Crystal	Symmetry	expt.	Functional	Result
LaCeSi	I4/mmm	-	r2SCAN	Bader volume averaged over La sites 26.2 Å³; Bader volume averaged over Ce sites 24.4 Å³; Bader volume averaged over Si sites 32.3 Å³
RuRh₂Pt₆	#12	-	r2SCAN	G 102 GPa; tensile modulus 270 GPa; Poisson's ratio σ 0.33; ρ_calc 18.4 g/cc; bulk modulus of elasticity 259 GPa; A^U 0.23
RuPtGa₂	#123	-	r2SCAN	average QTAIM charge of Ru -0.58 e; average QTAIM charge of Pt -0.87 e; average QTAIM charge of Ga 0.72 e
Rh₁₃Pt₃	#38	-	r2SCAN	Bader volume averaged over Rh sites 13.6 Å³; Bader volume averaged over Pt sites 15.6 Å³
Ba₃InN	#12	-	r2SCAN+rVV10	average QTAIM charge of Ba 1.15 e; average QTAIM charge of In -1.66 e; average QTAIM charge of N -1.78 e
SrRu₄As₁₂ skutterudite	-	-	r2SCAN	n(Ru 4d) per atom summed over filled states 7.5; centroid of the occupied Ru 4d PDOS (E_F = 0) -1.87 eV; n(As 4s) per atom summed over filled states 1.7; centroid of the occupied As 4s PDOS (E_F = 0) -10.65 eV; n(As 4p) per atom summed over filled states 3.3; centroid of the occupied As 4p PDOS (E_F = 0) -3.11 eV
Ba₅LaO₆	#12	-	r2SCAN	λ_dip (reflectance) 710 nm; reflectance at the dip 1 %
Tl-2212 (Tl₂Ba₂CaCu₂O₈)	-	density = 7.46 g/cm³ (2212, theoretical density of ideal crystal), bulk modulus = 120 GPa (adiabatic)	r2SCAN	G 38.0 GPa; tensile modulus 100 GPa; Poisson's ratio σ 0.32; ρ_calc 7.07 g/cc; bulk modulus of elasticity 85.9 GPa; A^U 1.2